Computed values

Crystal  Symmetry  System  Theory  Remark  Substitutional energy [eV]
211 MAX phase V2AlC  -  bismuth at the vanadium position, 1/16 substitution  PBEsol  -  6.28
HfTi3Al2C2  P3m1  Zr substituting for Ti (site 3 of 3), 1 in 12  r2SCAN  -  0.26
PdNi3GeSi3  R3  zinc at the palladium position, 1/4 substitution  r2SCAN  -  2.10
Cu5SnAs  P4/mmm  germanium at the arsenic position, 1/4 substitution  MACE-MPA-0 (machine-learned potential)  doubtful: it relaxed to a cell whose proportions differ from the given one's by over 8%  0.12
Cr2Ti2WC5  R-3m  vanadium at the tungsten position, 1/4 substitution  PBEsol  -  -1.16
Y4PtIn3  P4/mmm  gold at the platinum position, 1/4 substitution  OFR2  doubtful: it includes the strain energy of another functional's geometry  0.62
Sc2In3AlN6  P2/m  phosphorus at the nitrogen position (next to 2 Al, 3 In and 1 Sc), 1/12 substitution  HSE06  doubtful: it includes the strain energy of another functional's geometry  2.21
CoAu2In2  P3m1  gallium at the gold position (11-fold site), 1/12 substitution  SOGGA  doubtful: it includes the strain energy of another functional's geometry  0.47
stibnite (Sb2S3)  -  silicon at the antimony position (3-fold site), 1/16 substitution  rVV10  -  0.57
Cd2SnSi2O8  C2/m  fluorine at the oxygen position (site 2 of 4), 1/16 substitution  SevenNet-0 (machine-learned potential)  -  0.54
rhombohedral β-CuCNS  -  antimony at the carbon position, 1/8 substitution  r2SCAN+rVV10  doubtful: it includes the strain energy of another functional's geometry  2.32
RbAg2PS2Se2  C2  Pb substituting for Ag, 1 in 8  r2SCAN  -  0.68
Ag3AsO4  P-43n  tungsten at the arsenic position, 1/4 substitution  MS-PBEl  -  -2.42
Sc8CAs3S3  R-3m  phosphorus at the arsenic position, 1/6 substitution  r2SCAN+D3(BJ)-ATM  doubtful: it includes the strain energy of another functional's geometry  -0.39
CdHg3Se4  I-42m  arsenic at the selenium position, 1/16 substitution  r2SCAN  -  1.42
Sc2SiTe  R-3m  As substituting for Si, 1 in 7  LDA  doubtful: it includes the strain energy of another functional's geometry  -1.93
LiZrPdAl  F-43m  Hf substituting for Zr, 1 in 8  PET-OMat-S (machine-learned potential)  -  0.13
A15 Mo3Al  Pm-3n  tungsten at the aluminum position, 1/8 substitution  r2SCAN  -  1.86
MgZn2SeTe2  P3m1  I substituting for Te (next to 3 Mg and 1 Zn), 1 in 18  MS-B86bl  doubtful: it includes the strain energy of another functional's geometry  0.82
Ca2Rh4GaSn3  C222  bismuth at the tin position (4-fold site), 1/9 substitution  HSE06  -  0.66
Ni2Ge  P6_3/mmc  arsenic at the nickel position (11-fold site), 1/24 substitution  PET-OMat-S (machine-learned potential)  -  2.43
Sr2Pt3AuSi4  P-4m2  mercury at the gold position, 1/4 substitution  r2SCAN+rVV10  -  0.82
Sc3AsTe  P21/m  La substituting for Sc (12-fold site), 1 in 18  r2SCAN+SOC  doubtful: it includes the strain energy of another functional's geometry  -0.26
Sn2Ge5  P-1  antimony at the germanium position (site 2 of 5), 1/20 substitution  r2SCAN  doubtful  0.55